When Ti(C6H6)2 on Si-terminated C54 TiSi2(111) with preadsorbed N(CH3)2 (3.9 nm⁻²) (lateral cell area: 1.82 nm²) is calculated with rev-vdW-DF2 (remark: this method missed its lab check on clean surfaces), the energy of adsorption (negative = exothermic) is -0.53 eV.
We ran rev-vdW-DF2 on Ir(C2H4)2(acac) adsorbed on Ir(111) precovered with 2.5 acac per nm² (1.61 nm² cell, acac: acetylacetonate) (remark: this method missed its lab check on clean surfaces) and found that its energy of adsorption (negative = exothermic) is -0.90 eV.
We ran rev-vdW-DF2//r2SCAN+rVV10 on CoCp2 adsorbed on a free monolayer of WSe2 (adsorbed without dissociation, 0.66/nm²) (remark: not checked against measurements; the gap nearly closes, so it's sensitive to the cell and method) and found that its adsorption energy, defined as E(adsorbate/surface) − E(surface) − E(free adsorbate) is -0.50 eV.
We ran rev-vdW-DF2 on MoF6 on the clean TiN(111) surface, Ti-terminated (adsorbed without dissociation, 1.08/nm²) (remark: the same calculation in r2SCAN+rVV10 missed its lab check; at best metastable, as a reacted form is lower in r2SCAN+rVV10) and found that its adsorption energy, defined as E(adsorbate/surface) − E(surface) − E(free adsorbate) is -3.97 eV.
We ran RPBE//rev-vdW-DF2 on atomic Cl adsorbed on Ni-terminated δ-Ni2Si(100) (axes b < a < c) precovered with 7.6 O per nm² (1.05 nm² cell) (remark: the same calculation in rev-vdW-DF2 missed its lab check on clean surfaces; the surface itself rearranges; the layer has a lower arrangement that the search missed; may include a further rebuilding of the surface) and found that its energy of adsorption (negative = exothermic) is -3.01 eV.
We ran optB88-vdW//rev-vdW-DF2 on TaCl5(ads) on Al3Ta(110) (Al-term., 7.2 CH3/nm² preadsorbed) (lateral cell area: 1.4 nm²) (remark: the same calculation in rev-vdW-DF2 missed its lab check on clean surfaces; an adsorbed state may be short-lived; the layer has a lower arrangement that the search missed) and found that its energy of adsorption (negative = exothermic) is -0.63 eV.
When SiH3Cl* on CoSi2(111) (Si-terminated) with 5.4 Co per nm² pre-adsorbed (lateral cell area: 1.12 nm²) is calculated with RPBE//rev-vdW-DF2 (remark: the same calculation in rev-vdW-DF2 missed its lab check on clean surfaces; an adsorbed state may be short-lived; it may split as it lands), the energy of adsorption (negative = exothermic) is -1.42 eV.
We ran rev-vdW-DF2//r2SCAN+rVV10 on trisilylamine adsorbed on Si(111), with one Cl on each top Si atom (coverage 0.87 per nm², intact) (remark: not checked against measurements) and found that its adsorption energy, defined as E(adsorbate/surface) − E(surface) − E(free adsorbate) is -0.35 eV.
We ran HSE06-D3//r2SCAN+rVV10 on TaCl5 adsorbed on a free monolayer of WS2 (coverage 0.72 per nm², intact) (remark: not checked against measurements) and found that its adsorption energy, defined as E(adsorbate/surface) − E(surface) − E(free adsorbate) is -0.81 eV.
We ran optB88-vdW//rev-vdW-DF2 on Al(Me-amd)(CH3)2 on the Al-terminated NiAl(100) surface (Me-amd: N,N'-dimethylacetamidinate) (remark: the same calculation in rev-vdW-DF2 missed its lab check; some starts fell apart, so it may be short-lived) and found that its energy of adsorption (negative = exothermic) is -3.16 eV and its formation energy referenced to solid Al and gas-phase CH4, NH3 and H2 is 1.13 eV.
When (CH3)3CNH2 adsorbed on Rh(111) precovered with 1.3 hfac per nm² (1.57 nm² cell, hfac: hexafluoroacetylacetonate) is calculated with rev-vdW-DF2 (remark: this method missed its lab check on clean surfaces), the energy of adsorption (negative = exothermic) is -1.86 eV.
We ran RPBE//rev-vdW-DF2 on Al(CH3)3 adsorbed on Mo(110) precovered with 5.3 Cl per nm² (1.12 nm² cell) (remark: the same calculation in rev-vdW-DF2 missed its lab check on clean surfaces; an adsorbed state may be short-lived) and found that its energy of adsorption (negative = exothermic) is 0.53 eV and its adsorption energy relative to that on the clean surface (positive = destabilized) is 1.10 eV.
We ran optB88-vdW//rev-vdW-DF2 on Al/Ru-terminated RuAl(110) with adsorbed CH3CH2CH2CH3 (remark: the same calculation in rev-vdW-DF2 missed its lab check) and found that its energy of adsorption (negative = exothermic) is -0.71 eV and its E_f (vs. CH4(g), H2(g)) is 1.25 eV.
When H2O2 adsorbate on a clean GaN(10-10) substrate (adsorbed without dissociation, 1.01/nm²) is calculated with HSE06-D3//r2SCAN+rVV10 (remark: not checked against measurements; at best metastable, as a reacted form is lower in r2SCAN+rVV10), the adsorption energy, defined as E(adsorbate/surface) − E(surface) − E(free adsorbate) is -1.33 eV.
When EtOH adsorbed on bare α-Al2O3(1-102) (adsorbed without dissociation, 0.82/nm²) is calculated with r2SCAN+rVV10, the adsorption energy, defined as E(adsorbate/surface) − E(surface) − E(free adsorbate) is -1.94 eV.
When CH3 on Co/Si-terminated CoSi(100) with 20.5 preadsorbed Co atoms/nm² (lateral cell area: 1.17 nm²) is calculated with RPBE//rev-vdW-DF2 (remark: the same calculation in rev-vdW-DF2 missed its lab check on clean surfaces), the energy of adsorption (negative = exothermic) is -1.78 eV and the adsorption energy relative to that on the clean surface (positive = destabilized) is 0.01 eV.
We ran vdW-DF2 on SiHCl3 adsorbed on the clean Pt(111) surface (adsorbed without dissociation, 0.94/nm²) (remark: the same calculation in r2SCAN+rVV10 missed its lab check; at best metastable, as a reacted form is lower in r2SCAN+rVV10) and found that its adsorption energy, defined as E(adsorbate/surface) − E(surface) − E(free adsorbate) is -0.46 eV.
When Ru(EtCp)2 adsorbed on bare In0.5Ga0.5As(110) (adsorbed without dissociation, 0.51/nm²) is calculated with RPBE-D3//r2SCAN+rVV10 (remark: the same calculation in r2SCAN+rVV10 missed its lab check; the alloy is an ordered stand-in), the adsorption energy, defined as E(adsorbate/surface) − E(surface) − E(free adsorbate) is -0.79 eV.
We ran HSE06-D3//r2SCAN+rVV10 on SiHMe3 adsorbed on fluorinated anatase TiO2(101), with 5.2 terminal F and 5.2 bridging F per nm² (coverage 0.86 per nm², intact) (remark: not checked against measurements; at best metastable, as a reacted form is lower in r2SCAN+rVV10) and found that its adsorption energy, defined as E(adsorbate/surface) − E(surface) − E(free adsorbate) is -0.48 eV.
When B2H6 adsorbate on a clean Cu2O(111) substrate (adsorbed without dissociation, 0.81/nm²) is calculated with rev-vdW-DF2//r2SCAN+rVV10 (remark: not checked against measurements; at best metastable, as a reacted form is lower in r2SCAN+rVV10), the adsorption energy, defined as E(adsorbate/surface) − E(surface) − E(free adsorbate) is -0.66 eV.
We ran RPBE-D3//r2SCAN+rVV10 on InMe3 adsorbed on zinc-blende ZnS(110), with one H2S for each top Zn, a third of them split into SH and H (adsorbed without dissociation, 0.82/nm²) (remark: not checked against measurements) and found that its adsorption energy, defined as E(adsorbate/surface) − E(surface) − E(free adsorbate) is -0.69 eV.
When aniline adsorbed on AlN(10-10), with one NH2 on each top Al and one H on each top N (adsorbed without dissociation, 1.08/nm²) is calculated with r2SCAN+rVV10 (remark: not checked against measurements), the adsorption energy, defined as E(adsorbate/surface) − E(surface) − E(free adsorbate) is -0.65 eV.
We ran r2SCAN+rVV10//rev-vdW-DF2 on Ru(cymene)(chd) adsorbed on Ru(10-15) precovered with 5.9 CO per nm² (1.69 nm² cell, chd: 1,3-cyclohexadiene, cymene: p-cymene) (remark: the same calculation in rev-vdW-DF2 missed its lab check on clean surfaces; an adsorbate's ring lies on the surface, and has nearly left its metal) and found that its energy of adsorption (negative = exothermic) is -5.24 eV and its adsorption energy relative to that on the clean surface (positive = destabilized) is 1.16 eV.
When WF6 on α-cristobalite SiO2 (101) with 4.9 NH2 per square nanometre (adsorbed without dissociation, 0.61/nm²) is calculated with ωB97M-V//r2SCAN+rVV10 (remark: not checked against measurements; the surface is metastable, as it has a lower form), the adsorption energy, defined as E(adsorbate/surface) − E(surface) − E(free adsorbate) is -0.89 eV.